Calculated properties

## amorphous Si3N4 with 4.3 NH2 and 4.3 NH per nm², reaction NH2* + H2O2 → OOH* + NH3 (surface group's replacement), simulation box cross-sectional area: 1.16 nm2
rev-vdW-DF2//r2SCAN+rVV10 results
remark: not checked against measurements; its edge-sharing tetrahedra may be unusually reactive; one patch of a glass that a learned potential made
E(TS) − E(adsorbed reactants): 1.04 eV
relative energy of the TS (separated reactants = 0): 0.04 eV
transition-state energy relative to the adsorbed products: 0.82 eV

## Si(110), with one H on each top Si atom, etch step (*Si)(*SiH)2SiH + I(g) → (*Si)(*SiH)2Si• + HI(g) (I• taking H), 1.25 nm² cell
RPBE//r2SCAN+rVV10 results
remark: r2SCAN+rVV10 missed its lab check on barriers; a barrierless path may exist; no saddle was found; semilocal DFT tends to lower or remove radicals' barriers
E(TS) − E(adsorbed reactants): 0.23 eV

## amorphous SiO2 slab carrying 4.1 F atoms per nm² of surface, etch step (*O)SiF3 + COF2(g) → *OCOF + SiF4(g) (COF2 breaking the last Si-O back bond; once the site has reacted with 2 HF), Si site with initial Si-F bond lengths of 1.56, 1.57 and 1.57 Å and Si-O of 1.60 Å, cleavage of the 1.60 Å bond, 1.45 nm² surface cell
HSE06-D3(BJ)//r2SCAN+rVV10 with a CCSD(T) cluster correction results
remark: r2SCAN+rVV10 missed its lab check on barriers; one patch of a glass that a learned potential made; one site of one small amorphous model; the surface is metastable, as it has a lower form
E(TS) − E(adsorbed reactants): 2.68 eV
relative TS energy (separated reactants = 0): 2.36 eV
transition-state energy relative to the adsorbed products: 2.56 eV

## 2×1-reconstructed clean Ge(001), reaction H2Se(g) → SeH* + H* (dissociative adsorption) at the two atoms of one dimer (bare Ge and bare Ge), slab model with a 2.56 nm² lateral cell
r2SCAN+rVV10 results
remark: this method missed its lab check on barriers
surface reaction barrier from the adsorbed reactant, E_act: 0.19 eV
saddle-point energy relative to the separated reactants: -0.68 eV
reverse barrier: 1.27 eV

## hydroxylated α-Al2O3(0001) surface with 5.1 nm⁻² terminal and 5.1 nm⁻² bridging OH, reaction O-H* + InMe3 → O-InMe2* + CH4 (first ligand exchange), simulation box cross-sectional area: 1.37 nm2
RPBE//r2SCAN+rVV10 results
remark: r2SCAN+rVV10 missed its lab check on barriers
E(TS) − E(adsorbed reactants): 0.65 eV
relative energy of the TS (separated reactants = 0): 0.86 eV
transition-state energy relative to the adsorbed products: 2.03 eV

## otherwise clean GaAs(001)-c(4×4)α, reaction C(CH3)3* → H* + CH2C(CH3)2(g) (β-hydride elimination; the group's β H atom goes to a surface Ga atom that is two bonds from its site) at the two atoms of one dimer (Ga-C(CH3)3 and bare As), the dimer is the middle one of its block, 1.28 nm² cell
RPBE//r2SCAN+rVV10 results
remark: not checked against measurements
activation energy: 1.81 eV
barrier for the back reaction of the adsorbed products: 1.01 eV

## monoclinic HfO2(-111) hydroxylated to 2.3 terminal OH/nm² and 2.3 bridging OH/nm², reaction O-H* + SiI4 → O-SiI3* + HI (first ligand exchange), simulation box cross-sectional area: 1.31 nm2
RPBE//r2SCAN+rVV10 results
remark: r2SCAN+rVV10 missed its lab check on barriers; a higher saddle may lie on the way; the reference surface relaxed to a lower form; the saddle may be that of another motion; the surface rearranged as it relaxed
E_a, measured from an intermediate: 0.40 eV
relative energy of the TS (separated reactants = 0): 0.57 eV
barrier for the reverse step from an intermediate: 0.89 eV
overall barrier E_b (biggest climb from any state to a downstream state, up to and including desorption): 0.57 eV

## hydroxylated β-Ga2O3(010), with 5.8 terminal OH and 5.8 bridging OH per nm², reaction O-Sn(OMe)3* + H2O → O-Sn(OH)(OMe)2* + MeOH (co-reactant's ligand exchange; following O-H* + Sn(OMe)4 → O-Sn(OMe)3* + MeOH; the grafted Sn is bonded to two O and one OH of the surface), 1.37 nm² cell
r2SCAN+rVV10 results
remark: this method missed its lab check on barriers
surface reaction barrier from the adsorbed reactant, E_act: 1.06 eV
saddle-point energy relative to the separated reactants: 0.34 eV
barrier for the back reaction of the adsorbed products: 0.76 eV

## otherwise hydrogen-terminated Si(001) 2x1 surface with rebonded SB-type steps, reaction Br* + H* → HBr(g) (recombinative desorption) at the two atoms of the upper terrace's last dimer (Si-Br and Ge-H), slab model with a 4.73 nm² lateral cell
HSE06-D3(BJ)//r2SCAN+rVV10 results
remark: r2SCAN+rVV10 missed its lab check on barriers; a lower path may exist; no saddle was found
activation energy: 2.72 eV

## Ge(001)-(2×1)-H surface, reaction BH3(g) + H* → BH2* + H2(g) (exchange with a surface group; the two bonds swap partners) at a surface Sn atom next to Ge, slab model with a 2.56 nm² lateral cell
ωB97M-V//r2SCAN+rVV10 results
remark: not checked against measurements; no saddle was found
surface reaction barrier from the adsorbed reactant, E_act: 0.89 eV

## InN(0001) with adsorbed H, reaction Mg(C5H5)2(g) + H* → MgC5H5* + C5H6(g) (exchange with a surface group; the molecule's C atom bonds to the surface group's H atom, and the rest of the molecule stays on the surface) at a surface In atom, three-quarters of the surface atoms H-terminated, A = 1.30 nm² per cell
RPBE//r2SCAN+rVV10 results
remark: not checked against measurements
activation barrier, largest rise from a minimum to a saddle: 1.52 eV
ΔE‡_rev, largest rise from a minimum to a saddle: 0.99 eV

## diamond(111) fully terminated by H, one per top-layer C atom, etch step (*C)3CH + Br(g) → (*C)3C• + HBr(g) (Br• taking H), periodic surface cell, 0.88 nm² in area
r2SCAN+rVV10 results
remark: this method missed its lab check on barriers; no saddle was found; semilocal DFT tends to lower or remove radicals' barriers; the gas has taken charge in one state, which semilocal DFT tends to put too low
forward activation barrier starting from the adsorbed reactant: 1.41 eV